Simulation summary

formula & space group & system & functional & remark & result \\
\hline
CuAl2-type In$_2$Ag & - & -4.5% biaxial strain in the (110) plane & DFT (PBEsol) & without LO-TO splitting & highest Γ-point phonon frequency 215 1/cm \\
Co2SnSi2 & P-3m1 & - & PET-OMAD-S (machine-learned potential) & - & elastic stiffness c44 55.96 GPa; ν$_H$ 0.348; v$_L$ (polycrystal) 5.645 km/s; polycrystalline shear wave velocity 2.728 km/s; θ$_D$^el 381.2 K \\